DFT results

At the PBEsol level, V_{Sn}^{0} in Si3Sn [Pmn2_1] (cell size N_atoms = 32) shows a calculated E_gap (HOMO-LUMO) of 0.000 eV.

At the HSE06+D3(BJ) level, Bi_{Se} in GaInSeTe [P-6m2] (doped with 25% bismuth) shows a calculated E_gap (HOMO-LUMO) of 0.000 eV.

According to r²SCAN+SOC, CdHgSTe [P-4m2] has a calculated E_gap (HOMO-LUMO) of 0.000 eV.

According to LDA, Si_{As} (next to 4 Ga) in AsGaInP [R3m] (1 in every 8 substituted) has a calculated E_gap (HOMO-LUMO) of 0.000 eV.

According to AM05, Ru_{Si}^{0} in FeSi-type RuSi (cell size N_atoms = 32) has a calculated E_gap (HOMO-LUMO) of 0.000 eV.

At the HSEsol level, V_{In}^{0} in Ga3InN4 [P3m1] (cell size N_atoms = 32) shows a calculated E_gap (HOMO-LUMO) of 0.722 eV and a largest single-site spin moment (m_max) of 0.532 Bohr magnetons.

When AsGa (phase not stated) is measured, the band gap is 1.42 eV (approximate, undoped). At the LDA level, WZ AsGa shows a calculated E_gap (HOMO-LUMO) of 0.000 eV and a calculated maximum gap around the Fermi energy of 0.430 eV.

At the rSCAN level, a neutral Rb vacancy in RbNbSe3 [Pm] (30-atom cell) shows a calculated E_gap (HOMO-LUMO) of 0.000 eV.